Computed values

amorphous SiO2 with 4.1×10¹⁴ OH/cm², reaction C2H2N3* + H2O → triazole + OH* at a full inhibitor layer of 1,2,4-triazole (bound by triazole + OH* → C2H2N3* + H2O; 3.4 per nm²), 1.45 nm² periodic slab model by r2SCAN+rVV10 (remark: one patch of a glass that a learned potential made; the slab has a lower form) -> Bader charge of the reacting Si atom at the transition state 3.33 e, Bader charge of the reacting O atom at the transition state -1.40 e, Bader charge of the reacting H atom at the transition state 0.61 e